At the DFT-r2SCAN level, orthorhombic IrAlMgS4 in Imma shows a G-modulus of 44 GPa and a Young modulus of 116 GPa.

At the r²SCAN+rVV10 level, rhombohedral SnHfO3 in R3m shows a G-modulus of 58 GPa and a Young modulus of 151 GPa.

At the r²SCAN+rVV10 level, tetragonal ZrP2O6S in I-42d shows a G-modulus of 47 GPa and a Young modulus of 118 GPa.

At the r²SCAN+rVV10 level, K3Cu5Se5 in C2221 shows a G-modulus of 14 GPa and a Young modulus of 36 GPa.

According to DFT-r2SCAN, cubic CdBa2SbO6 in Fm-3m has a G-modulus of 50 GPa and a Young modulus of 129 GPa.

At the r²SCAN+rVV10 level, LuTe in P63/mmc shows a G-modulus of 31 GPa and a Young modulus of 82 GPa.

According to DFT-r2SCAN, tetragonal SnTiPb2O6 in P4mm has a G-modulus of 59 GPa and a Young modulus of 154 GPa.

According to DFT-r2SCAN, monoclinic GaLaN2 in P2_1/c has a G-modulus of 44 GPa and a Young modulus of 117 GPa.